First-principles data

[RPBE ΔSCF on r²SCAN+rVV10 geometries] pristine TiN(100), C atom (in C11H10Co2O5; bonded to 2 C and 2 Co) of the adsorbed product of the step CCTBA → CO* + C11H10Co2O5* (CCTBA dissociates at its Co-C bond), coverage = 0.86/nm2 (remark: not checked against measurements; the product may have lower forms; a charge-transfer final state, so the main line may lie higher): core-level C 1s binding-energy shift (relative to C bonded to 2 C and 2 Co in gaseous CCTBA, after adding the adsorbate-free surface's work function) = -3.27 eV
[HSE06 ΔSCF on r²SCAN+rVV10 geometries] bare monoclinic-phase HfO2 (-111) substrate, C atom (bonded to 2 C and F; one of 2 alike) of intact adsorbed hexafluorobutadiene, coverage = 0.76/nm2 (remark: not checked against measurements; at best metastable, as a reacted form is lower): C 1s ΔBE relative to C bonded to 2 C and F in the isolated gas-phase C4F6 molecule = -1.84 eV